First-principles data

With GGA-PBEsol, we obtain for LaNbVSi2C (#123) a unit-cell parameter a of 4.168 Å, a c-axis lattice parameter of 22.43 Å, a calculated density of 5.982 g cm⁻³, an avg. NN distance rNN of 2.309 Å, a shortest C nearest-neighbour distance of 2.084 Å and a longest C–X distance (X = first-shell neighbor) of 2.091 Å.